Computed values

When Co1 Mg4 Y1 (space group Pmma) is calculated with r2SCAN, the average Bader volume per Y atom is 21.9 Å³, the average Bader volume per Mg atom is 14.1 Å³ and the average Bader volume per Co atom is 50.5 Å³.
We ran r2SCAN on Bi1 F6 Rb1 Tl2 (space group P21/c) and found that its average Bader volume per Rb atom is 26.5 Å³, its average Bader volume per Tl atom is 31.5 Å³, its average Bader volume per Bi atom is 17.6 Å³ and its average Bader volume per F atom is 17.6 Å³.
We ran r2SCAN on As3 Ca2 Mn1 Pd4 (space group P-4m2) and found that its average Bader volume per Ca atom is 13.8 Å³, its average Bader volume per Mn atom is 13.9 Å³, its average Bader volume per Pd atom is 20.8 Å³ and its average Bader volume per As atom is 21.2 Å³.
When Br6 Lu1 Na1 Rb2 (space group Fm-3m) is calculated with r2SCAN+rVV10, the average Bader volume per Rb atom is 32.2 Å³, the average Bader volume per Na atom is 8.6 Å³, the average Bader volume per Lu atom is 13.7 Å³ and the average Bader volume per Br atom is 41.5 Å³.
When Cr2 O8 Rb1 Sn1 (space group C2/m) is calculated with r2SCAN+U, the average Bader volume per Rb atom is 26.7 Å³, the average Bader volume per Cr atom is 7.6 Å³, the average Bader volume per Sn atom is 9.9 Å³ and the average Bader volume per O atom is 17.1 Å³.
We ran r2SCAN+U on CsFeO2 (space group Fd-3m) and found that its average Bader volume per Cs atom is 33.5 Å³, its average Bader volume per Fe atom is 9.3 Å³ and its average Bader volume per O atom is 17.5 Å³.
We ran r2SCAN on C2 Mg1 Na2 O6 (space group R-3) and found that its average Bader volume per Na atom is 8.2 Å³, its average Bader volume per Mg atom is 4.6 Å³, its average Bader volume per C atom is 3.0 Å³ and its average Bader volume per O atom is 14.5 Å³.
We ran r2SCAN on Al1 Ga1 Ti1 Zn1 (space group Pmmm) and found that its average Bader volume per Ti atom is 11.3 Å³, its average Bader volume per Zn atom is 16.2 Å³, its average Bader volume per Ga atom is 18.7 Å³ and its average Bader volume per Al atom is 13.2 Å³.
We ran r2SCAN on Rh1 Ru1 Te4 (space group P21/c) and found that its average Bader volume per Rh atom is 18.0 Å³, its average Bader volume per Ru atom is 17.6 Å³ and its average Bader volume per Te atom is 24.9 Å³.
We ran r2SCAN on SrScBS4 (space group P21/m) and found that its average Bader volume per Sr atom is 18.6 Å³, its average Bader volume per Sc atom is 10.6 Å³, its average Bader volume per B atom is 3.5 Å³ and its average Bader volume per S atom is 26.7 Å³.
We ran r2SCAN+rVV10 on Cs1 I4 K1 Rb2 (space group P2/m) and found that its average Bader volume per Cs atom is 40.6 Å³, its average Bader volume per Rb atom is 31.0 Å³, its average Bader volume per K atom is 24.6 Å³ and its average Bader volume per I atom is 64.6 Å³.
When ordered Hf0.5Ti0.5Fe (space group Fm-3m) is calculated with r2SCAN, the average Bader volume per Hf atom is 13.1 Å³, the average Bader volume per Ti atom is 9.8 Å³ and the average Bader volume per Fe atom is 16.5 Å³.
We ran r2SCAN+U on Mo3 O8 Tl1 (space group C2/m) and found that its average Bader volume per Tl atom is 30.4 Å³, its average Bader volume per Mo atom is 11.8 Å³ and its average Bader volume per O atom is 17.9 Å³.
When La5FeAg2 (space group Pbam) is calculated with r2SCAN, the average Bader volume per La atom is 27.9 Å³, the average Bader volume per Fe atom is 27.4 Å³ and the average Bader volume per Ag atom is 34.2 Å³.
We ran r2SCAN on Ni8 Ta1 (space group I4/mmm) and found that its average Bader volume per Ta atom is 12.0 Å³ and its average Bader volume per Ni atom is 11.1 Å³.
When Cr3 Hf2 V1 (space group R-3m) is calculated with r2SCAN, the average Bader volume per Hf atom is 15.3 Å³, the average Bader volume per V atom is 14.1 Å³ and the average Bader volume per Cr atom is 16.2 Å³.
We ran r2SCAN on Al5 Ru1 (space group P-62m) and found that its average Bader volume per Ru atom is 30.8 Å³ and its average Bader volume per Al atom is 11.4 Å³.
When Al1 Rh1 Ru1 Sc1 (space group Pmmm) is calculated with r2SCAN, the average Bader volume per Sc atom is 9.2 Å³, the average Bader volume per Ru atom is 21.5 Å³, the average Bader volume per Rh atom is 21.1 Å³ and the average Bader volume per Al atom is 7.0 Å³.
We ran r2SCAN+U on Cu2 F8 Zr1 (space group I222) and found that its average Bader volume per Cu atom is 9.7 Å³, its average Bader volume per Zr atom is 9.3 Å³ and its average Bader volume per F atom is 13.2 Å³.
We ran r2SCAN+rVV10 on C18H13BrO2S (space group P21) and found that its average Bader volume per C atom is 10.3 Å³, its average Bader volume per H atom is 6.3 Å³, its average Bader volume per O atom is 15.6 Å³, its average Bader volume per S atom is 23.1 Å³ and its average Bader volume per Br atom is 34.8 Å³.
We ran r2SCAN+rVV10 on Tl4ScCl7 (space group C2/m) and found that its average Bader volume per Tl atom is 31.0 Å³, its average Bader volume per Sc atom is 9.6 Å³ and its average Bader volume per Cl atom is 31.2 Å³.
When In3 Nb12 Zn1 (space group Pmmm) is calculated with r2SCAN, the average Bader volume per Nb atom is 17.9 Å³, the average Bader volume per Zn atom is 16.3 Å³ and the average Bader volume per In atom is 20.6 Å³.
We ran r2SCAN+rVV10 on C5H6O4Zn (space group P2/c) and found that its average Bader volume per Zn atom is 10.5 Å³, its average Bader volume per H atom is 6.2 Å³, its average Bader volume per C atom is 7.1 Å³ and its average Bader volume per O atom is 15.7 Å³.
We ran r2SCAN on CsAlH4 (space group Pnma) and found that its average Bader volume per Cs atom is 40.2 Å³, its average Bader volume per Al atom is 6.4 Å³ and its average Bader volume per H atom is 17.5 Å³.
We ran r2SCAN on Au3 Ga3 Pd1 (space group C2/m) and found that its average Bader volume per Pd atom is 17.0 Å³, its average Bader volume per Au atom is 22.3 Å³ and its average Bader volume per Ga atom is 14.7 Å³.
When Ge2 K3 Pa1 Te6 (space group C2/m) is calculated with r2SCAN+rVV10, the average Bader volume per K atom is 22.5 Å³, the average Bader volume per Pa atom is 22.5 Å³, the average Bader volume per Ge atom is 20.6 Å³ and the average Bader volume per Te atom is 45.9 Å³.
When C2 Ni1 U1 (space group P4/nmm) is calculated with r2SCAN, the average Bader volume per U atom is 16.5 Å³, the average Bader volume per Ni atom is 9.8 Å³ and the average Bader volume per C atom is 9.4 Å³.
When LiGeSbSe3 (space group P3m1) is calculated with r2SCAN, the average Bader volume per Li atom is 4.1 Å³, the average Bader volume per Ge atom is 18.9 Å³, the average Bader volume per Sb atom is 21.7 Å³ and the average Bader volume per Se atom is 31.6 Å³.
When La1 Pd2 Si1 (space group Pnma) is calculated with r2SCAN, the average Bader volume per La atom is 20.6 Å³, the average Bader volume per Pd atom is 20.1 Å³ and the average Bader volume per Si atom is 16.0 Å³.
We ran r2SCAN on Ga2 Mg1 Pt4 Sc1 (space group P4/mmm) and found that its average Bader volume per Sc atom is 9.2 Å³, its average Bader volume per Mg atom is 5.0 Å³, its average Bader volume per Pt atom is 21.5 Å³ and its average Bader volume per Ga atom is 12.2 Å³.
When As2 S1 Se1 Zr2 (space group Imm2) is calculated with r2SCAN, the average Bader volume per Zr atom is 13.3 Å³, the average Bader volume per As atom is 23.2 Å³, the average Bader volume per Se atom is 24.3 Å³ and the average Bader volume per S atom is 22.9 Å³.
When Br1 Mo1 O4 Sm1 (space group P-1) is calculated with r2SCAN, the average Bader volume per Sm atom is 15.7 Å³, the average Bader volume per Mo atom is 10.9 Å³, the average Bader volume per O atom is 16.3 Å³ and the average Bader volume per Br atom is 36.7 Å³.